| formula | symmetry | theory | temperature coefficient of resistivity at 300 K [% per K] | resistivity ρ at T = 77 K [uOhm cm] | 8 nm wire resistivity at 300 K along the best of three axes [uOhm cm] | 300 K current-weighted mean free path of conduction electrons [nm] | Drude relaxation time at 300 K [fs] | electronic thermal conductivity κ_e at 300 K estimated using the Wiedemann-Franz law [W m-1 K-1] |
|---|---|---|---|---|---|---|---|---|
| orthorhombic NdIrGe (neodymium iridium germanide) | #62 | r2SCAN | 0.35 | 11 | 56 | 3.3 | 6.4 | 13 |
| tetragonal Sc2Ir5P2 (scandium iridium phosphide) | #123 | PBEsol + spin-orbit coupling | 0.38 | 4.3 | 47 | 7.2 | 17 | 25 |
| tetragonal NbSiAs | #129 | r2SCAN | 0.38 | 5.3 | 87 | 13 | 26 | 18 |
| hexagonal Zr4C2SbSe | #187 | r2SCAN | 0.38 | 5.4 | 42 | 6.5 | 9.6 | 20 |
| orthorhombic Ti2GeSi | #38 | r2SCAN | 0.40 | 2.4 | 48 | 12 | 29 | 29 |
| Ni3Sn-type Rh3Mo | - | r2SCAN | 0.37 | 2.4 | 27 | 6.2 | 10 | 37 |
| orthorhombic NiSi2P3 | #44 | r2SCAN | 0.39 | 5.1 | 34 | 14 | 21 | 21 |
| orthorhombic intermetallic ScAu3 | #59 | r2SCAN | 0.35 | 2.9 | 27 | 11 | 14 | 51 |
| tetragonal ZrPd2Si2 (zirconium palladium silicide) | #139 | r2SCAN | 0.36 | 3.8 | 23 | 5.7 | 7.7 | 35 |
| WPt | Pmma | r2SCAN | 0.36 | 2.5 | 15 | 7.3 | 11 | 45 |
| Y3Rh2AgIn3 | P-62m | r2SCAN | 0.35 | 6.7 | 27 | 5.0 | 8.4 | 22 |
| C15 Al2Sr | - | r2SCAN | 0.37 | 2.2 | 37 | 8.0 | 9.8 | 42 |
| tetragonal intermetallic Sc3Ni2Ga | #123 | r2SCAN | 0.35 | 4.4 | 23 | 4.9 | 8.8 | 32 |
| tetragonal Ir2La3B2N3 | #139 | PBEsol + spin-orbit coupling | 0.42 | 5.2 | 62 | 7.2 | 14 | 16 |
| L12 Ag3Mg | - | r2SCAN | 0.35 | 0.58 | 14 | 29 | 20 | 240 |
| WAl5 | P6322 | PBEsol + spin-orbit coupling | 0.40 | 1.2 | 35 | 23 | 28 | 64 |
| orthorhombic YCoC2 (yttrium cobalt carbide) | #38 | r2SCAN | 0.45 | 4.6 | 72 | 5.3 | 19 | 13 |
| orthorhombic Sc3Cu4Ge4 (scandium copper germanide) | #71 | r2SCAN | 0.37 | 2.9 | 35 | 16 | 25 | 37 |
| SrAg2InGa | Imm2 | r2SCAN | 0.34 | 4.2 | 31 | 8.8 | 9.3 | 38 |
| Heusler InAu2Nd | - | r2SCAN | 0.34 | 8.0 | 47 | 4.3 | 4.3 | 22 |
| tetragonal intermetallic SrPtIn6 | #123 | PBEsol + spin-orbit coupling | 0.34 | 4.4 | 35 | 10 | 11 | 36 |
| CsCl-type TcTi | - | r2SCAN | 0.38 | 0.95 | 15 | 8.0 | 10 | 90 |
| B20 GaPt | - | r2SCAN | 0.35 | 5.4 | 60 | 10 | 16 | 26 |
| tetragonal intermetallic SrHg2In2 | #139 | r2SCAN | 0.34 | 4.7 | 33 | 7.3 | 7.0 | 36 |